Simulation summary

ordered W$_{0.5}$Mo$_{0.5}$Se$_{2}$ [P-6m2], neutral Li$_\text{i}$ defect, 24-atom cell by HSEsol (remark: doubtful) → net spin moment of the cell 1 μB
HfTiZr2O8 [C222], Sb substituting for Zr, 1 in 6 by DFT-PBEsol → net spin moment of the cell 1 μB, largest spin moment on one atom 0.118 μB
ordered In$_{0.25}$Al$_{0.75}$N [P3m1], neutral V$_\text{Al}$ defect (site 1 of 3), 32-atom cell by revPBE+D3(BJ) (remark: doubtful: the moment doesn't fit the electron count, so bands are partly filled on this k-mesh) → net spin moment of the cell 2.002 μB, largest spin moment on one atom 0.393 μB
LuYO3 [P3m1], Zr substituting for Lu, under +1% of biaxial strain in the (0001) plane, 1 in 6 by DFT-PBEsol (remark: doubtful) → net spin moment of the cell 0.751 μB, largest spin moment on one atom 0.299 μB
ordered Sn$_{0.2}$Si$_{0.8}$C [Cm], neutral V$_\text{C}$ defect (site 4 of 5), 30-atom cell by DFT-PBEsol (remark: doubtful: the moment doesn't fit the electron count, so bands are partly filled on this k-mesh) → net spin moment of the cell 1.185 μB, largest spin moment on one atom 0.161 μB
Cs2PbO3 [Cmcm], N substituting for O (3-fold site), 16.7% N by DFT (LDA) → net spin moment of the cell 1 μB, largest spin moment on one atom 1.036 μB
Ge1 Si11 [P3m1], P$_\text{Si}$ defect (site 3 of 11), 1 in 44 by DFT-PBEsol (remark: doubtful) → net spin moment of the cell 0.332 μB, largest spin moment on one atom 0.015 μB
Ni7 Sn4 [P-6m2], neutral Ni$_\text{Sn}$ defect (11-fold site), 33-atom cell by DFT (r2SCAN) (remark: doubtful) → net spin moment of the cell 2.257 μB, largest spin moment on one atom 0.848 μB
rutile SnO$_{2}$ [P4$_{2}$/mnm], neutral V$_\text{Sn}$ defect, 24-atom cell by DFT-PBEsol → net spin moment of the cell 3.989 μB, largest spin moment on one atom 0.563 μB
Cr3 Li1 O8 [Pnnm], Be$_\text{Li}$ defect, 1 in 4 by r2SCAN+rVV10 (remark: not the ground state) → net spin moment of the cell 13 μB, largest spin moment on one atom 2.290 μB
calcite-type InBO$_{3}$ [R-3c], neutral V$_\text{In}$ defect, 40-atom cell by mBJ → net spin moment of the cell 3 μB, largest spin moment on one atom 0.395 μB
ordered Mg$_{0.25}$Zn$_{0.75}$F$_{2}$ [Immm], neutral V$_\text{F}$ defect (site 1 of 3), 36-atom cell by r2SCAN+D4 → net spin moment of the cell 1 μB, largest spin moment on one atom 0.050 μB